Computed values

At the PBEsol level, Hf2Mn3Fe (R-3m) (+2% uniaxial strain along [0001]) shows a volume of 13.6 Å³/atom.
According to TPSS, tetragonal Mg$_{4}$P$_{2}$O (I4/mmm, No. 139) has a volume of 15.7 Å³/atom.
According to PET-OMAD-S (machine-learned potential), orthorhombic RbCa$_{3}$ZnPAs$_{2}$ (Pmm2, No. 25) has a volume of 29.5 Å³/atom.
According to r2SCAN+rVV10, trigonal Sn$_{2}$SiS$_{2}$Se$_{4}$ (P3m1, No. 156) has a volume of 23.6 Å³/atom.
According to r2SCAN, Hg2Zn3STe4 (R3m) has a volume of 29.3 Å³/atom.
According to HISS, tetragonal LaScGa$_{2}$ (P4/mmm, No. 123) (uniaxial [001] strain of -0.5%) has a volume of 22.5 Å³/atom.
According to TM, Fr2AgScBr2Cl4 (I4/mmm) has a volume of 29.9 Å³/atom.
At the PET-OMat-S (machine-learned potential) level, Mo$_2$WTiSi$_8$ (Pmmm) shows a volume of 13.7 Å³/atom.
At the WC level, tetragonal Cu$_{4}$Zn$_{3}$Al (I4/mmm, No. 139) shows a volume of 12.3 Å³/atom.
According to HSE06, orthorhombic BaCaIrAgN (Imma, No. 74) ((001) in-plane biaxial strain of +0.5%) has a volume of 22.7 Å³/atom.
According to LDA, cubic Pd$_{7}$Sn (Fm$\bar{3}$m, No. 225) has a volume of 14.7 Å³/atom.
At the PBEsol level, trigonal BaSrS$_{2}$O$_{8}$ (P$\bar{3}$m1, No. 164) shows a volume of 16.7 Å³/atom.
At the r2SCAN level, trigonal ordered Sn$_{0.25}$Si$_{0.75}$ (P3m1, No. 156) ((0001) in-plane biaxial strain of +0.75%) shows a volume of 23.8 Å³/atom.
At the r2SCAN level, triclinic Nb$_{3}$VO$_{10}$ (P1, No. 1) (remark: doubtful: the cells may differ in a second way, such as a distortion that only some of them made, so their differences needn't come from the stated change) shows a volume of 20.6 Å³/atom.
At the MACE-MPA-0 (machine-learned potential) level, trigonal Ga$_{3}$AlN$_{3}$As (P3m1, No. 156) shows a volume of 14.0 Å³/atom.
At the sX-LDA level, monoclinic SbNTe (P2$_{1}$/c, No. 14) (remark: doubtful: the cell isn't fully relaxed) shows a volume of 32.8 Å³/atom.
At the PBEsol level, BAlIn2N3P (Amm2) shows a volume of 13.2 Å³/atom.
At the r2SCAN+SOC level, triclinic WAl (P$\bar{1}$, No. 2) shows a volume of 15.2 Å³/atom.
At the HISS level, rhombohedral GaAl$_{4}$AsSb$_{4}$ (R3m, No. 160) ((0001) in-plane biaxial strain of +1.5%) shows a volume of 28.3 Å³/atom.
According to HSE06, Mo2WAl9 (Fmmm) has a volume of 14.9 Å³/atom.
At the PBEsol level, hexagonal Ti$_{4}$C$_{2}$AsP (P$\bar{6}$m2, No. 187) shows a volume of 12.6 Å³/atom.
At the PBEsol level, tetragonal Lu$_{3}$AgGa$_{2}$ (P4/mmm, No. 123) shows a volume of 20.8 Å³/atom.
According to rVV10, rhombohedral Ca$_{3}$Sb$_{2}$S$_{4}$Te$_{2}$ (R$\bar{3}$m, No. 166) ((0001) in-plane biaxial strain of -1.5%) has a volume of 26.5 Å³/atom.
According to r2SCAN+D4, trigonal BaSrCa$_{2}$O$_{2}$Te$_{2}$ (P3m1, No. 156) ((0001) in-plane biaxial strain of +3.6%) has a volume of 30.3 Å³/atom.